Calculated properties

According to MACE-MPA-0 (machine-learned potential), trigonal ordered Mg$_{0.25}$Cd$_{0.25}$Zn$_{0.5}$O (No. 156) (P3m1 chemical order, 10% hetero-pairs) has a total energy minus that of the P3m1 configuration in which 20% of pairs are unlike of -6.400 meV/atom.
According to PBEsol+D3(BJ), Janus SnSSe (P3m1) (P3m1 order with 50% unlike pairs) (remark: doubtful: it includes the strain energy of another functional's geometry) has a total energy minus that of the P3m1 configuration in which 20% of pairs are unlike of 2.447 meV/atom.